1. diamond (carbon), substitutional In dopant, N↑ − N↓ equivalent to 1 μB at q = 0 and 0 μB at q = -1: DFT-r2SCAN (remark: this method missed its lab check) acceptor level (0/-) above Ev 1.27 eV, acceptor level (0/-) below Ec 3.09 eV
2. zinc oxide, Pb substituting for Zn, N↑ − N↓ equivalent to 1 μB at q = +1 and 0 μB at q = 0: DD-r²SCAN donor level (+/0) above Ev 1.89 eV, donor level (+/0) below Ec 1.46 eV